Crystal  Symmetry  Method  Result
CaAuIn  P63/mmc  r2SCAN  interband ε2 (3 eV) 7.8; interband ε2 (5 eV) 6.7
La₂W₂Si₂C  C2/m, #12  r2SCAN  interband ε2 (3 eV) 14; interband ε2 (5 eV) 9.3
YIr₃Al₂  P6/mmm, #191  r2SCAN  interband ε2 (3 eV) 9.4; interband ε2 (5 eV) 6.4
CsHg₃F₉  P6/mmm, #191  r2SCAN  interband ε2 (3 eV) 0.75; interband ε2 (5 eV) 1.6
Ni₂CuAuZn₄  R3̄m, #166  r2SCAN  interband ε2 (0.5 eV) 95; interband ε2 (0.75 eV) 27; interband ε2 (1 eV) 11; interband ε2 (1.25 eV) 8.8; interband ε2 (1.5 eV) 9.4; interband ε2 (2 eV) 7.3
Pd₂Pt₅Bi  Pbam, #55  r2SCAN  interband ε2 (3 eV) 14; interband ε2 (5 eV) 6.3
SrMg₂ZnIn  I4mm, #107  r2SCAN  interband ε2 (3 eV) 9.4; interband ε2 (5 eV) 2.9
Nb₅Si₂P  I4/mcm, #140  r2SCAN  interband ε2 (0.5 eV) 89; interband ε2 (0.75 eV) 60; interband ε2 (1 eV) 37; interband ε2 (1.25 eV) 28; interband ε2 (1.5 eV) 20; interband ε2 (2 eV) 18
Sc₄IrZn₂Al  R3̄m, #166  r2SCAN  interband ε2 (0.5 eV) 62; interband ε2 (0.75 eV) 34; interband ε2 (1 eV) 27; interband ε2 (1.25 eV) 25; interband ε2 (1.5 eV) 21; interband ε2 (2 eV) 20
LaPt₂Ga₅  Immm, #71  r2SCAN  interband ε2 (3 eV) 15; interband ε2 (5 eV) 7.5
BaRh2Sn  Pmmn  r2SCAN  interband ε2 (0.5 eV) 53; interband ε2 (0.75 eV) 31; interband ε2 (1 eV) 23; interband ε2 (1.25 eV) 17; interband ε2 (1.5 eV) 17; interband ε2 (2 eV) 15
Mn₂ZrNbO₈  Cmmm, #65  r2SCAN+U  interband ε2 (0.5 eV) 0.00; interband ε2 (0.75 eV) 0.00; interband ε2 (1 eV) 0.07; interband ε2 (1.25 eV) 0.12; interband ε2 (1.5 eV) 0.07; interband ε2 (2 eV) 0.61
HfZr2Rh2CuAl3  Amm2  r2SCAN  interband ε2 (3 eV) 14; interband ε2 (5 eV) 9.8
LaRuZn  P6̄2m, #189  r2SCAN  interband ε2 (0.5 eV) 54; interband ε2 (0.75 eV) 51; interband ε2 (1 eV) 63; interband ε2 (1.25 eV) 48; interband ε2 (1.5 eV) 42; interband ε2 (2 eV) 31
ZrRhPtGa  I4̄m2, #119  r2SCAN  interband ε2 (3 eV) 21; interband ε2 (5 eV) 14
Y3MgAg3In2  Amm2  r2SCAN  interband ε2 (0.5 eV) 55; interband ε2 (0.75 eV) 38; interband ε2 (1 eV) 28; interband ε2 (1.25 eV) 25; interband ε2 (1.5 eV) 22; interband ε2 (2 eV) 17
SrRhZnSi2  I-4m2  r2SCAN  interband ε2 (3 eV) 12; interband ε2 (5 eV) 6.2
Rh2ZnGa  P4/mmm  r2SCAN  interband ε2 (0.5 eV) 18; interband ε2 (0.75 eV) 15; interband ε2 (1 eV) 16; interband ε2 (1.25 eV) 15; interband ε2 (1.5 eV) 16; interband ε2 (2 eV) 16
YSc₄Ag₅  P4/mmm, #123  r2SCAN  interband ε2 (3 eV) 7.5; interband ε2 (5 eV) 5.8
Ti₄NiN₂  Cmcm, #63  r2SCAN  interband ε2 (0.5 eV) 65; interband ε2 (0.75 eV) 43; interband ε2 (1 eV) 30; interband ε2 (1.25 eV) 24; interband ε2 (1.5 eV) 23; interband ε2 (2 eV) 19
CaNiCuGe₂  I4̄m2, #119  r2SCAN  interband ε2 (3 eV) 13; interband ε2 (5 eV) 8.0
MgRhIr2  Imma  r2SCAN  interband ε2 (0.5 eV) 98; interband ε2 (0.75 eV) 86; interband ε2 (1 eV) 60; interband ε2 (1.25 eV) 46; interband ε2 (1.5 eV) 38; interband ε2 (2 eV) 24
Au₇ZnAl₂  I4/mmm, #139  r2SCAN  interband ε2 (3 eV) 5.8; interband ε2 (5 eV) 4.4
ErNi₄B  P6/mmm, #191  r2SCAN  interband ε2 (3 eV) 11; interband ε2 (5 eV) 7.8